First-principles data

When a v$_\text{Ga}^{0}$ center in BaSrPd$_{2}$Ga$_{2}$ [P$\bar{3}$m1, no. 164] (24-atom supercell, elemental reference states) is calculated with DFT (PBEsol), the E$_{form}$ is 1.22 eV. We ran BLYP on Pb substituting for Sn in Pd2CuSn [P4/mmm] (25% Pb) and found that its N(E) within ~0.4 eV of E$_{F}$ is 0.408 states/eV per atom. When a (1 0 0)-oriented surface of CsTl$_{2}$NbTe$_{4}$ [I$\bar{4}$2m, no. 121] (film thickness 8.2 Å) is calculated with DFT (PBEsol), the surface energy γ is 0.16 J m-2. When an Y$_\text{In}$ center (11-fold site) in Pd$_{2}$In$_{3}$ [P$\bar{3}$m1, no. 164] (site fraction 1/18) is calculated with HSE06 hybrid DFT, the N(E) within ~0.4 eV of E$_{F}$ is 0.256 states/eV per atom.